We ran PBEsol on MgCdZn2Si2O8 (Pm, #6) and found that its mean bond length at the Cd site for 7-fold coordination is 2.363 Å and its mean bond length at the Mg site for 7-fold coordination is 2.169 Å.

We ran r2SCAN on Cs2Na2MgCd3Sb4 (Cm, #8) and found that its mean bond length at the Cd site for 7-fold coordination is 3.101 Å and its mean bond length at the Mg site for 7-fold coordination is 3.062 Å.